Simulation summary

- CdHg2MgSSe3 (Pm): DFT-PBEsol speed of sound (shear waves, polycrystal) 1.529 km s⁻¹, Debye characteristic temperature from elastic data 171.1 K
- Cu4TaNb3O12 (C2): MACE-MPA-0 (machine-learned potential) speed of sound (shear waves, polycrystal) 2.165 km s⁻¹, Debye characteristic temperature from elastic data 295.2 K
- Mg3ZrTi2Pd6 (Immm): EAM (force field) speed of sound (shear waves, polycrystal) 2.140 km s⁻¹, Debye characteristic temperature from elastic data 277.4 K
- Ga4P2AsSb (P-4m2): DFT-PBEsol speed of sound (shear waves, polycrystal) 2.961 km s⁻¹, Debye characteristic temperature from elastic data 345.6 K
- LaYCu2In6 (Amm2): PET-MAD-S 1.6 (machine-learned potential) speed of sound (shear waves, polycrystal) 2.060 km s⁻¹, Debye characteristic temperature from elastic data 241.1 K
- NaGaSSe (I212121): DFT-PBEsol speed of sound (shear waves, polycrystal) 1.700 km s⁻¹, Debye characteristic temperature from elastic data 197.0 K
- Ba4Zn2Sb3P (Cm): DFT-PBEsol speed of sound (shear waves, polycrystal) 1.827 km s⁻¹, Debye characteristic temperature from elastic data 189.4 K
- Mg4Te3S (P-43m): vdW-DF2 speed of sound (shear waves, polycrystal) 2.291 km s⁻¹, Debye characteristic temperature from elastic data 237.6 K
- KNaYScS4 (P2/m): DFT-PBEsol speed of sound (shear waves, polycrystal) 3.226 km s⁻¹, Debye characteristic temperature from elastic data 376.7 K
- KTlBr2 (P4/mmm): DFT-r2SCAN speed of sound (shear waves, polycrystal) 1.285 km s⁻¹, Debye characteristic temperature from elastic data 128.8 K
- CuAl2Ga3O8 (R3m): MACE-MPA-0 (machine-learned potential) speed of sound (shear waves, polycrystal) 3.827 km s⁻¹, Debye characteristic temperature from elastic data 586.5 K
- RbVOBrCl3 (P1): DFT-HSE06 speed of sound (shear waves, polycrystal) 0.912 km s⁻¹, Debye characteristic temperature from elastic data 96.59 K
- Ga5PAs4 (I-4m2): DFT-PBEsol speed of sound (shear waves, polycrystal) 2.972 km s⁻¹, Debye characteristic temperature from elastic data 349.6 K
- PdPt5Cu2 (I4/mmm): DFT-PBEsol speed of sound (shear waves, polycrystal) 2.165 km s⁻¹, Debye characteristic temperature from elastic data 299.9 K
- YScV2O8 (I-4): DFT (LDA) speed of sound (shear waves, polycrystal) 3.502 km s⁻¹, Debye characteristic temperature from elastic data 533.6 K
- Pb4Sn2SeSTe4 (Cm): DFT-PBEsol speed of sound (shear waves, polycrystal) 1.922 km s⁻¹, Debye characteristic temperature from elastic data 203.8 K